Computed values

crystal, case, method, remark, "minimum segregation energy over all sites, relative to a substitutional site in bulk CuAl₂ (negative if bound) [eV]"
substitutional Ge on Cu sites at the (112)[1-10] symmetric tilt grain boundary of θ-phase CuAl₂, solute coverage of one atom per 0.83 nm², DFT (r2SCAN), not checked against measurements, -0.05
Si on an Al site at the Al-terminated θ-CuAl₂(001)/Ta-terminated WC-type TaN(0001) coincidence interface, "1.08 nm² of interface per solute atom, surface cell ratio 3:15, relative rotation 15°, residual TaN strain 0.1% / -3.7%", DFT-PBEsol, "not checked against measurements; an idealized interface, with no sites tried inside the TaN", -0.42